When 3C-SiC (F-43m) with Ti on 3.12% of the Si sites (1.5×10²¹ cm⁻³) (periodic array of neutral dopants, at the undoped r2SCAN lattice, no spin-orbit coupling) is calculated with r2SCAN meta-GGA (remark: not checked against measurements), the band velocity relative to the undoped band's (corrected for the array's band folding, conduction band, at the level that one electron per dopant would reach) is 0.89, the spectral weight kept by the unfolded band (conduction band, at the level that one electron per dopant would reach) is 86 %, the share of the band on Ti (conduction band, at the level that one electron per dopant would reach) is 16 % and the share of the band on the replaced atom before doping (conduction band, at the level that one electron per dopant would reach) is 2.3 %. When the point defect Si$_{Sb}$ in ordered AlSb$_{0.75}$As$_{0.25}$ in P$\bar{4}$3m (alloy with ordered site occupancies) is calculated with DD-RSH-CAM (remark: spin-orbit coupling matters here, and is left out; may be too deep; this method missed its lab check), the transition level above valence band (0/-1) is 0.25 eV and the transition level below conduction band (0/-1) is 1.22 eV. When Si–C bond cleavage in the SiC or SiCO cluster model SiF$_3$-CH$_2$SiH$_3$ by NH$_2$O⁻ in aqueous solution (1 M etchant, 3 more waters treated explicitly, associative channel) is calculated with LC-ωPBE-D3(BJ)/SMD//B3LYP-D4 (remark: this method missed its lab check; the change with temperature is unreliable), the log10 of the Eyring rate per bond in s⁻¹ (80 °C, 1 mol/L of etchant) is -7.2. We ran HISS + transition-state theory with a kT/h prefactor on vacant O site near the boundary between non-crystalline Al$_2$O$_3$ and non-crystalline SiO$_2$ (0.9 Å into the amorphous SiO2 from interface 1, total charge 0, reaction: Si-Si + H2O → Si-OH + H-Si) (remark: one path at one site in one model; an end point may not be fully relaxed; more than one step, with one saddle converged; not checked against measurements) and found that its log10 of the zero-point-corrected forward rate per second (at 125 °C) is -12.3 and its log10 of the zero-point-corrected forward rate per second (at 400 °C) is -1.8. We ran HSE06 hybrid DFT on H interstitial adjacent to the Ga-terminated GaAs(001)/HfO$_2$ interface (0.1 Å into the GaAs from interface 2, the lower cation-terminated (001) face of GaAs against HfO2, bonded to 1 O at charge +1, bonded to 1 Ga + 1 Hf at charge -1) (remark: one site in one model; shallow levels aren't counted) and found that its stable charge with the Fermi level at the VBM of GaAs is 1 e and its stable charge with the Fermi level at the CBM of GaAs is -1 e. We ran r²SCAN+rVV10 on Ru_2 on Si(111):CH$_3$, one CH$_3$ per outermost Si atom (before reaction with the surface) (remark: this method missed its lab check; an atom lies within the surface; may include a change of the surface itself; the lowest form lies wholly beneath the top layer; the two forms lie at unlike depths, so it's no preference of shape; the flat form isn't level) and found that its energy of the heaped or upright form less the flat-lying form is 7.06 eV. We ran HSE06 hybrid DFT on the point defect W$_{Hf}$ in ordered Hf$_{0.5}$Zr$_{0.5}$O$_2$ in Pc (polar orthorhombic phase, Hf and Zr in alternate (001) planes, charge -1, spin 3/2, about C1 symmetry, nucleus: O with 1 Zr at 2.11 Å, 1 Hf at 2.12 Å and 1 W at 2.13 Å, 2.13 Å from the atom with the most spin) (remark: the sign means little, as η is near 1) and found that its quadrupole coupling eQVzz/h of ¹⁷O is 2.14 MHz and its field-gradient asymmetry η is 0.98. We ran r²SCAN+rVV10//rev-vdW-DF2 on the reaction Si2H6* → 2 SiH3* on Si-terminated IrSi(011) (axes b < a < c) precovered with 2.5 CH2CHCH2 per nm² (periodic surface cell of 1.57 square nanometres) (remark: not checked against measurements; it may split as it lands) and found that its reaction energy (each species adsorbed separately) is -3.40 eV. When the point defect Ga$_{Zn}$ in ordered Mg$_{0.5}$Zn$_{0.5}$Se in P$\bar{4}$m2 (alloy with ordered site occupancies) is calculated with r²SCAN+rVV10 with HSE06 band edges (remark: a further charge may be stable; this method missed its lab check), the highest stable charge is 1 e and the lowest stable charge is 0.00 e. When the Si$_{Hf}$–Zr$_{Hf}$ complex in monoclinic HfO$_2$ (charge -1, spin 1/2, about C1 symmetry, nucleus: O with 1 Si at 1.67 Å and 2 Hf at 2.11 to 2.19 Å, 1.67 Å from the atom with the most spin) is calculated with DD-PBE0 on HSE06 geometries, the isotropic ¹⁷O hyperfine coupling a is -63.7 MHz, the axial ¹⁷O hyperfine coupling b (A∥ = a + 2b) is -8.69 MHz, the quadrupole coupling eQVzz/h of ¹⁷O is -3.34 MHz and the net spin on the atom (in its Voronoi cell) is 0.053 electrons. When the product complex of the gas-phase ligand exchange MoO2I2 + Al(C2H5)3 → MoO2(C2H5)I + Al(C2H5)2I (singlet) is calculated with PW6B95-D3(BJ)//ωB97X-D3(BJ) (remark: not checked against measurements), the enthalpy at 298 K relative to the separated reactants is -167.2 kJ/mol. We ran binary-encounter-Bethe (BEB) theory on G0W0 levels//ωB97X-D3(BJ) on gaseous AgCl(CNMe) (name: chloro(methyl isocyanide)silver) (remark: not checked against measurements) and found that its electron-impact ionization rate coefficient (Maxwellian electrons, kT = 2 eV) is 6.4e-16 m³/s, its electron-impact ionization rate coefficient (Maxwellian electrons, kT = 3 eV) is 4.5e-15 m³/s, its electron-impact ionization rate coefficient (Maxwellian electrons, kT = 5 eV) is 2.5e-14 m³/s and its electron-impact ionization rate coefficient (Maxwellian electrons, kT = 10 eV) is 1.2e-13 m³/s. We ran r2SCAN meta-GGA on Sr- and W-codoped o-ZrO$_2$ (Pca2₁), Sr at 3.12% and W at 3.12% of the cation sublattice (no applied stress, Zr$_{30}$SrWO$_{64}$ quasirandom supercell (one configuration), homogeneous reversal via polar-spacer layer interchange) (remark: the same calculation in r2SCAN+rVV10 missed its lab check; real films switch at far lower fields) and found that its intrinsic coercive field from the path's steepest slope (forward) is 6.8 MV/cm and its intrinsic coercive field from the path's steepest slope (backward) is 6.4 MV/cm. We ran LAK ΔSCF on r²SCAN geometries on a Ga atom (with a share of the trapped electrons; neighbours O at 1.94, 1.95 and 1.95 Å; nearest metal Zn at 2.35 Å; 2.52 Å from the defect) at interstitial H (charge -1; as a hydroxyl; nearest metals Ga at 2.5 Å, Zn at 2.6 Å, Zn at 2.7 Å, Ga at 2.7 Å and Ga at 3.6 Å) in amorphous gallium zinc oxide with an atomic Ga:Zn ratio of 1:1 (remark: not checked against measurements; a learned potential made the glass; metals trap two of the electrons; includes a lasting rearrangement of the glass; without the cell's charged background, about 0.2 eV higher per unit of positive charge) and found that its core-level Ga 2p binding-energy shift (relative to its element's mean in the defect-free film) is -0.09 eV. When an O atom (bonded to 4 Zn at 1.80 to 2.25 Å) in amorphous Ga-Zn oxide (Ga:Zn = 1:5) (defect-free, quenched sample 3) is calculated with HSE06 on r²SCAN geometries (remark: such values missed their lab check; a learned potential made the glass; the sign means little, as η is near 1), the quadrupole coupling C_Q of ¹⁷O is 2.63 MHz. We ran DD-r²SCAN on C on O's site in hexagonal La2O3 in P-3m1 (net spin 1 μB at charge -1 and 0 μB at charge -2) (remark: such values missed their lab check) and found that its relaxation energy (charge -1, from the geometry of charge -2) is 0.74 eV, its Huang Rhys factor (charge -1, from the geometry of charge -2) is 20, its effective phonon energy (charge -1, along the -1/-2 configuration coordinate) is 28 meV, its relaxation energy (charge -2, from the geometry of charge -1) is 0.74 eV, its Huang Rhys factor (charge -2, from the geometry of charge -1) is 20 and its effective phonon energy (charge -2, along the -1/-2 configuration coordinate) is 28 meV. When the recoil ejection of WCl from the surface of initially bare W(110), then modified (added Cl: 3.5 per nm²) (kick along the outward normal to the group WCl as a whole with ligands that it shared with its neighbours, which has 10 W-W and 2 Cl-W bonds to the surface and whose W lies 1.91 Å below the highest atom, 0.85 nm² cell at 0 K, one trajectory after a recoil of 12.74 eV) is calculated with r²SCAN molecular dynamics, the magnetic moment within the WCl's atomic spheres (at 159.84 fs) is 3.64 μB, the magnetic moment within the WCl's atomic spheres (at 208.24 fs) is 3.92 μB and the magnetic moment within the WCl's atomic spheres (at 261.83 fs) is 3.85 μB. We ran HISS on Ga-on-Hf substitutional defect near the amorphous HfO$_2$/amorphous InGa$_3$Zn$_2$O$_8$ heterointerface (5-coordinated site (all O) in amorphous HfO$_2$, 1.7 Å away from interface 1) (remark: one site in one model; the same calculation in HSE06 missed its lab check) and found that its transition level above valence band of amorphous InGa3Zn2O8 (0/-1) is 1.60 eV. When a Ga atom (in C2H5Ga; bonded to C, and to 3 Pd of the surface) of reacted GaEt3 (split into C2H5Ga (on Pd) and 2 × C2H5 (on Pd)) on bare Pd(111) (coverage 0.95 per nm²) is calculated with PBEsol ΔSCF on r²SCAN+rVV10 geometries (remark: not checked against measurements; other products may be lower), the core-level Ga 2p3/2 binding-energy shift (relative to Ga bonded to 3 C in gaseous GaEt3, after adding the adsorbate-free surface's work function) is -1.10 eV. We ran r2SCAN meta-GGA on an O atom (bonded to 2 In and 2 Zn; 3.60 Å from the defect) at interstitial H (charge -1; as a hydroxyl; nearest metals Ga at 2.5 Å, In at 2.6 Å, Zn at 2.6 Å, Zn at 3.0 Å and In at 3.1 Å) in amorphous phase of In-Ga-Zn-O with 3:2:1 cation stoichiometry (remark: such values missed their lab check; a learned potential made the glass; it may ionize in a larger cell; metals trap two of the electrons, and in HSE06 such forms are almost never as stable as charge +1; includes a lasting rearrangement of the glass) and found that its quadrupole coupling C_Q of ¹⁷O is -2.67 MHz and its field-gradient asymmetry η is 0.41. We ran HSE06+D3(BJ)//r²SCAN+rVV10 on 4-atom tin cluster on an unsupported MoS$_2$ monolayer with one out of 16 upper-layer S atoms missing (lowest-lying isomer found, unreacted with the support) (remark: the same calculation in r2SCAN+rVV10 missed its lab check; the flat form isn't level) and found that its binding energy per atom against free atoms (positive if bound) is 3.30 eV. When amorphous Ni$_5$Al$_3$ (a-Ni$_5$Al$_3$) (melt-quenched, ferromagnetic initial moments, static lattice, two-current model) is calculated with LDA + Kubo-Greenwood on PBEsol geometries (remark: the same calculation in PBEsol missed its lab check on glasses; spin mixing could raise it; a learned potential made the glass), the residual resistivity is 84.5 μΩ cm. When N_i near the a-Al$_2$O$_3$/a-InGaZn$_4$O$_7$ interface (1.7 Å into amorphous InGaZn$_4$O$_7$ from interface 1, bonded to 1 Al + 2 O at charge +3 and to 1 O + 3 Zn at charge -1) is calculated with HSE06 hybrid DFT (remark: one site in one model; not converged with the cell's size; its depth differs with its charge; this method missed its lab check; includes rebonding), the vertical level above valence band of amorphous InGaZn4O7 (charge +3 to +2) is 2.78 eV, the relaxation energy after the vertical transition (charge +3 to +2) is 1.54 eV and the mass-weighted displacement ΔQ between the charge states (+3/+2) is 7.0 amu^½ Å. We ran r2SCAN meta-GGA on interstitial vanadium (V, which isn't a vacancy) in CaF2 in Fm-3m (in the lowest form on its migration path) (remark: depends on the cell's size; not checked against measurements) and found that its relaxation volume (charge +2, Fermi level at the valence band top) is 20.4 Å³ and its relaxation volume (charge +2, Fermi level at the conduction band bottom) is 41.9 Å³.